[HSE06 on r²SCAN geometries] amorphous In2O3, In atom (bonded to 6 O; to 5 O without the defect; 2.70 Å from the defect) at an O vacancy holding two H (charge 0; as two H on metals; the missing O was bonded to 4 In; nearest metals In at 1.8 Å, In at 2.4 Å, In at 2.5 Å, In at 3.1 Å and In at 3.7 Å) (remark: such values missed their lab check, which had only other elements; a learned potential made the glass): ¹¹⁵In C_Q = -234 MHz
[HSE06 on r²SCAN geometries] amorphous InGaZnO_x (In/Ga/Zn molar ratio 3/2/1), In atom (bonded to 6 O at 2.12 to 2.27 Å), defect-free, melt-quenched sample 2 (remark: such values missed their lab check, which had only other elements; a learned potential made the glass): ¹¹⁵In C_Q = 165 MHz
[LAK on r²SCAN geometries] amorphous InGaZnO_x (In/Ga/Zn molar ratio 2/2/1), In atom (bonded to 6 O at 2.09 to 2.43 Å), defect-free, melt-quenched sample 1 (remark: such values missed their lab check, which had only other elements; a learned potential made the glass; the sign means little, as η is near 1): ¹¹⁵In C_Q = -163 MHz
[LAK on r²SCAN geometries] amorphous In-Ga-O with In:Ga = 1:2, In atom (bonded to 6 O; 3.89 Å from the defect) at interstitial H (charge +1; as a hydroxyl; nearest metals Ga at 2.3 Å, In at 2.5 Å, In at 2.5 Å, Ga at 2.7 Å and Ga at 2.9 Å) (remark: such values missed their lab check, which had only other elements; a learned potential made the glass): ¹¹⁵In C_Q = 122 MHz
[HSE06 on r²SCAN geometries] amorphous In-Zn-O with In:Zn = 1:1, In atom (with a share of the trapped electrons; neighbours O at 2.18, 2.26, 2.26, 2.34 and 2.43 Å; nearest metal In at 2.80 Å; 2.59 Å from the defect) at interstitial H (charge -1; as a hydroxyl; nearest metals In at 2.6 Å, In at 2.6 Å, Zn at 2.7 Å, In at 2.7 Å and Zn at 2.7 Å) (remark: such values missed their lab check, which had only other elements; a learned potential made the glass; the structure isn't a minimum in HSE06; it may ionize in a larger cell; metals trap two of the electrons, and in HSE06 such forms are almost never as stable as charge +1; includes a lasting rearrangement of the glass): ¹¹⁵In C_Q = 302 MHz, quadrupolar asymmetry parameter ηQ = 0.20
[r2SCAN] amorphous In-Ga-Zn oxide (In:Ga:Zn = 2:1:1), In atom (neighbours O at 2.06, 2.08, 2.11 and 2.32 Å; H at 1.85 Å; nearest metal Ga at 3.14 Å; 1.84 Å from the defect) at an O vacancy holding one H (charge -1; as H on metal; the missing O was bonded to 4 In; nearest metals In at 1.9 Å, In at 2.4 Å, In at 2.7 Å, In at 2.9 Å and In at 3.5 Å) (remark: such values missed their lab check, which had only other elements; a learned potential made the glass; it may ionize in a larger cell; metals trap two of the electrons, and in HSE06 such forms are almost never as stable as charge +1): ¹¹⁵In C_Q = -155 MHz, quadrupolar asymmetry parameter ηQ = 0.55
[r2SCAN] amorphous InGaZnO_x (In/Ga/Zn molar ratio 3/1/2), In atom (bonded to 4 O; 3.01 Å from the defect) at interstitial H (charge +1; as a hydroxyl; nearest metals Ga at 2.4 Å, In at 2.6 Å, In at 2.6 Å, Zn at 2.7 Å and In at 2.8 Å) (remark: such values missed their lab check, which had only other elements; a learned potential made the glass): ¹¹⁵In C_Q = 221 MHz, quadrupolar asymmetry parameter ηQ = 0.82
[LAK on r²SCAN geometries] amorphous In-Zn-O with In:Zn = 5:1, In atom (bonded to 6 O; 2.88 Å from the defect) at interstitial H (charge -1; as a hydroxyl; nearest metals In at 2.7 Å, In at 2.8 Å, In at 2.8 Å, In at 2.8 Å and In at 2.9 Å) (remark: such values missed their lab check, which had only other elements; a learned potential made the glass; metals trap two of the electrons, and in HSE06 such forms are almost never as stable as charge +1; includes a lasting rearrangement of the glass): ¹¹⁵In C_Q = 288 MHz
[HSE06 on r²SCAN geometries] amorphous InGaZnO4 of low density (5.53 g/cm³), In atom (with a share of the trapped electrons; neighbours O at 2.08, 2.09 and 2.13 Å; nearest metal In at 2.81 Å; 4.34 Å from the defect) at interstitial H (charge -1; as a hydroxyl; nearest metals Zn at 2.3 Å, In at 2.5 Å, In at 2.6 Å, In at 3.0 Å and Ga at 3.5 Å) (remark: such values missed their lab check, which had only other elements; a learned potential made the glass; metals trap two of the electrons, and in HSE06 such forms are almost never as stable as charge +1; includes a lasting rearrangement of the glass): ¹¹⁵In C_Q = -233 MHz, quadrupolar asymmetry parameter ηQ = 0.39
[HSE06 on r²SCAN geometries] amorphous In-Ga-O with In:Ga = 1:1, In atom (bonded to 5 O; 2.62 Å from the defect) at an O vacancy holding two H (charge 0; as two H on metals; the missing O was bonded to 1 In and 2 Ga; nearest metals Ga at 1.9 Å, Ga at 2.0 Å, In at 2.2 Å, In at 3.5 Å and Ga at 3.7 Å) (remark: such values missed their lab check, which had only other elements; a learned potential made the glass): ¹¹⁵In C_Q = -291 MHz
[LAK on r²SCAN geometries] amorphous In-Ga-O with In:Ga = 3:1, In atom (bonded to 4 O; to 5 O without the defect; 2.48 Å from the defect) at an O vacancy holding one H (charge +1; as H on metal; the missing O was bonded to 2 In and 1 Ga; nearest metals Ga at 1.8 Å, In at 2.6 Å, In at 2.6 Å, Ga at 2.9 Å and In at 3.6 Å) (remark: such values missed their lab check, which had only other elements; a learned potential made the glass): ¹¹⁵In C_Q = 243 MHz
[HSE06 on r²SCAN geometries] amorphous InGaZnO_x (In/Ga/Zn molar ratio 3/1/1), In atom (bonded to 4 O and 1 H; to 5 O without the defect; 1.97 Å from the defect) at an O vacancy holding one H (charge +1; as H on metal; the missing O was bonded to 2 In and 2 Zn; nearest metals Zn at 1.8 Å, In at 2.2 Å, Zn at 2.6 Å, In at 3.1 Å and Ga at 3.1 Å) (remark: such values missed their lab check, which had only other elements; a learned potential made the glass): ¹¹⁵In C_Q = 395 MHz
[LAK on r²SCAN geometries] amorphous In-Ga-Zn oxide (In:Ga:Zn = 1:1:2), In atom (bonded to 5 O; to 6 O without the defect; 2.45 Å from the defect) at an O vacancy (charge 0; the missing O was bonded to 1 In, 1 Ga and 2 Zn; nearest metals Zn at 1.8 Å, Ga at 2.1 Å, In at 2.5 Å, Zn at 2.6 Å and Zn at 2.9 Å) (remark: such values missed their lab check, which had only other elements; a learned potential made the glass): ¹¹⁵In C_Q = 236 MHz
[LAK on r²SCAN geometries] amorphous InGaZnO_x (In/Ga/Zn molar ratio 2/1/2), In atom (bonded to 4 O; to 5 O without the defect; 3.97 Å from the defect) at an O vacancy holding one H (charge +1; as H on metal; the missing O was bonded to 1 In, 1 Ga and 2 Zn; nearest metals Zn at 2.0 Å, Zn at 2.0 Å, Ga at 2.2 Å, In at 2.9 Å and Zn at 3.1 Å) (remark: such values missed their lab check, which had only other elements; a learned potential made the glass; includes a lasting rearrangement of the glass): ¹¹⁵In C_Q = -254 MHz
[r²SCAN with semicore states] amorphous InGaZnO_x (In/Ga/Zn molar ratio 4/1/1), In atom (bonded to 5 O at 2.06 to 2.29 Å), defect-free, melt-quenched sample 2 (remark: such values missed their lab check, which had only other elements; a learned potential made the glass; the sign means little, as η is near 1): ¹¹⁵In C_Q = -137 MHz
[r2SCAN] amorphous InGaZnO_x (In/Ga/Zn molar ratio 10/1/1), In atom (bonded to 6 O at 2.11 to 2.23 Å), defect-free, melt-quenched sample 3 (remark: such values missed their lab check, which had only other elements; a learned potential made the glass): ¹¹⁵In C_Q = 147 MHz, quadrupolar asymmetry parameter ηQ = 0.55
[r2SCAN] amorphous InGaZnO_x (In/Ga/Zn molar ratio 1/2/1), In atom (bonded to 6 O; 3.93 Å from the defect) at interstitial H (charge -1; as H on metal; nearest metals Ga at 1.6 Å, Ga at 2.4 Å, Ga at 2.7 Å, Ga at 2.8 Å and Zn at 3.4 Å) (remark: such values missed their lab check, which had only other elements; a learned potential made the glass; usually not the lowest form at this charge): ¹¹⁵In C_Q = 134 MHz, quadrupolar asymmetry parameter ηQ = 0.83
[HSE06 on r²SCAN geometries] amorphous InGaZnO_x (In/Ga/Zn molar ratio 2/3/1), In atom (bonded to 5 O; to 6 O without the defect; 2.38 Å from the defect) at an O vacancy (charge +2; the missing O was bonded to 2 In, 1 Ga and 1 Zn; nearest metals Ga at 1.7 Å, Zn at 2.1 Å, In at 2.4 Å, In at 2.5 Å and In at 3.5 Å) (remark: such values missed their lab check, which had only other elements; a learned potential made the glass; includes a lasting rearrangement of the glass): ¹¹⁵In C_Q = -321 MHz
[LAK on r²SCAN geometries] amorphous InGaZnO_x (In/Ga/Zn molar ratio 5/1/6), In atom (bonded to 5 O; to 6 O without the defect; 3.51 Å from the defect) at an O vacancy holding two H (charge 0; as two H on metals; the missing O was bonded to 1 In, 1 Ga and 1 Zn; nearest metals Zn at 1.9 Å, Ga at 1.9 Å, In at 2.3 Å, Zn at 3.4 Å and Zn at 3.5 Å) (remark: such values missed their lab check, which had only other elements; a learned potential made the glass; the sign means little, as η is near 1): ¹¹⁵In C_Q = 203 MHz
[LAK on r²SCAN geometries] amorphous In-Ga-Zn oxide (In:Ga:Zn = 1:3:2), In atom (bonded to 5 O; 2.56 Å from the defect) at interstitial H (charge +1; as a hydroxyl; nearest metals Zn at 2.4 Å, Zn at 2.5 Å, In at 2.6 Å, Ga at 2.6 Å and In at 2.7 Å) (remark: such values missed their lab check, which had only other elements; a learned potential made the glass): ¹¹⁵In C_Q = 223 MHz
[LAK on r²SCAN geometries] amorphous In-Ga-O with In:Ga = 2:1, In atom (bonded to 6 O; 3.77 Å from the defect) at an O vacancy (charge +2; the missing O was bonded to 2 In and 1 Ga; nearest metals Ga at 1.8 Å, In at 2.5 Å, In at 2.6 Å, In at 2.9 Å and In at 3.4 Å) (remark: such values missed their lab check, which had only other elements; a learned potential made the glass; includes a lasting rearrangement of the glass): ¹¹⁵In C_Q = -164 MHz
[HSE06 on r²SCAN geometries] amorphous InGaZnO_x (In/Ga/Zn molar ratio 1/4/1), In atom (bonded to 5 O at 2.06 to 2.25 Å), defect-free, melt-quenched sample 2 (remark: such values missed their lab check, which had only other elements; a learned potential made the glass): ¹¹⁵In C_Q = -239 MHz
[HSE06 on r²SCAN geometries] amorphous In-Ga-Zn oxide (In:Ga:Zn = 5:1:3), In atom (bonded to 6 O at 2.06 to 2.61 Å), defect-free, quenched sample 3 (remark: such values missed their lab check, which had only other elements; a learned potential made the glass): ¹¹⁵In C_Q = -289 MHz
[r2SCAN] amorphous InGaZnO_x (In/Ga/Zn molar ratio 2/1/3), In atom (bonded to 5 O; 2.99 Å from the defect) at an O vacancy (charge +2; the missing O was bonded to 1 In, 1 Ga and 2 Zn; nearest metals Zn at 2.1 Å, Zn at 2.1 Å, In at 2.4 Å, Ga at 2.6 Å and In at 3.0 Å) (remark: such values missed their lab check, which had only other elements; a learned potential made the glass; the sign means little, as η is near 1): ¹¹⁵In C_Q = -142 MHz, quadrupolar asymmetry parameter ηQ = 0.96